Calculations on Ag2CuIn3Sn2 (Pm) (+0.75% [010]/[100] shear strain) with PET-OMAD-S (machine-learned potential) yield a strain-induced change in total energy of 0.067 meV/atom and a tangential stress of 0.119 GPa.
Calculations on WPt (P4/mmm) (uniaxial strain ε = -1.5% along [110]) with EAM (force field) yield a strain-induced change in total energy of -0.167 meV/atom and a uniaxial tensile stress (negative in compression) of 0.229 GPa.
With PBE, we obtain for Pb2GaSbO6 (P4/mmm) ((100)-plane biaxial strain: +2%, cell clamped out of plane) a strain-induced change in total energy of 9.522 meV/atom and an average in-plane stress (tensile positive) of 5.908 GPa.
With PBEsol, we obtain for a 2D slab of MoSeTe (biaxial in-plane strain ε = +1.2%) a strain-induced change in total energy of 3.376 meV/atom and a mean normal membrane stress (tension positive) of 1.440 N/m.